[ωB97M-V//PBE0-D3(BJ)] gas-phase reaction Ag(iPr-amd) + H2O → Ag(OH) + HiPr-amd, iPr-amd: N,N'-diisopropylacetamidinato (remark: not checked against measurements): Gibbs free energy of reaction at 700 K and 1 bar = 31 kJ/mol
[ωB97M-V//PBE0-D3(BJ)] gas-phase reaction Ru(CO)4(PF3) → Ru(CO)3(PF3) + CO (remark: this method missed its lab check): Gibbs free energy of reaction at 700 K and 1 bar = 26 kJ/mol
[ωB97M-V//PBE0-D3(BJ)] gas-phase reaction CuCp(PH3) → CuCp + PH3 (remark: this method missed its lab check): Gibbs free energy of reaction at 700 K and 1 bar = 60 kJ/mol
[ωB97M-V//PBE0-D3(BJ)] gas-phase reaction V(SiH3)Cl3 → VCl3 + SiH3 (remark: not checked against measurements): Gibbs free energy of reaction at 700 K and 1 bar = 19 kJ/mol